ordered RbCl₀.₂₅Br₀.₇₅ in Pm3̄m was studied in PBEsol+D3(BJ), where its calculated band gap equals 4.64 eV. Pt1 Rh4 Ti1 in F4̄3m was studied in hybrid DFT (HSE06) (remark: doubtful: it includes the strain energy of another functional's geometry), where its formation energy per atom equals -0.17 eV atom⁻¹. Within hybrid DFT (HSE06), Mg2 S3 Zn1 in Cc is found to have a calculated minimum direct band gap of 4.069 eV. MoPt6Zn in P4/mmm was studied in DFT-PBEsol, where its softest optical mode frequency at q = 0 (negative if unstable) equals 92.01 cm^-1. Within SCAN+rVV10, Au1 Cu3 in Pmm2 (remark: doubtful: it includes the strain energy of another functional's geometry) is found to have a formation energy per atom of -0.03 eV atom⁻¹. Experiment gives Au1 Cu3 (phase not stated) a formation enthalpy of -6.84 kcal/mol (298.15 K). Within DFT-PBEsol, Ga2 La1 Sc1 in P4/mmm is found to have a DOS near EF (about ±0.2 eV) of 0.605 states/eV per atom, an avg. Fermi velocity vF of 3.654 10⁵ m/s, a Hill shear modulus of 35.63 GPa, a Hill-averaged Young's modulus of 91.46 GPa, an elastic stiffness c11 of 87.33 GPa and an elastic stiffness c12 of 64.31 GPa. Within DFT-PBEsol, Bi1 In2 Sb1 in I4̄2d (remark: doubtful) is found to have an isotropic average of the lattice thermal conductivity tensor at 300 K of 4.001 W/mK, a basal-plane (⊥ c) lattice thermal conductivity at T = 300 K of 4.058 W/mK, a c-axis component of the lattice thermal conductivity tensor at 300 K of 3.888 W/mK and an average κL at 300 K (isotopically pure) of 4.004 W/mK. Ca6 Hf1 S3 Se5 in Fmm2 was studied in DFT (r2SCAN), where its average electronic part of the relative permittivity equals 4.990 and its direction-averaged n(0) equals 2.234.